Computed values

crystal & system & theory & remark & passivation reaction energy (negative if exothermic) exchanging atoms with Cl2 molecules and O2 molecules (Fermi level at mid-gap of monolayer MoS2) [eV] \\
\hline
O dangling bond (backed by two Al) with Cl in place of the O near the interface of amorphous Al2O3 on monolayer MoS2 & in the amorphous Al2O3, 2.0 Å away from interface 2 & r²SCAN+rVV10 & one site in one model; not checked against measurements & -0.28 \\